Calculated properties

r2SCAN+rVV10 predicts that the band of the Si-Cl stretch of Cl bonded to Si (mixed with the motion of the slab's own bonds; one mode per cell) at the reacting site before the step Cl* + H* → HCl(g) (with both atoms from the first of two neighbouring top atoms that aren't dimerised (SiH-Cl and GeH-H); each site atom also has an outer H) on Si(001)-(2×1) slab with the remaining surface sites passivated by hydrogen (simulation cell of 2.4 nm²) (remark: not checked against measurements; this method's intensities are noisy on Si and Ge, and weak ones by twofold or more) has an IIR per cell (E ⊥ surface) of 24 km/mol. GGA-PBEsol gives the band of the antisymmetric C-H stretch of CH3 bonded to C (the higher in wavenumber of 2 such; 2 modes per cell) at the reacting site after the step O-H* + Hf(MeCp)2Me(OMe) → O-Hf(MeCp)2(OMe)* + CH4 on alpha-cristobalite SiO2 (101) surface carrying 4.9 × 10¹⁴ single silanols/cm² (simulation cell of 1.6 nm²) (remark: not checked against measurements; the product may have lower forms) an IIR per cell (E ⊥ surface) of 0.7 km/mol.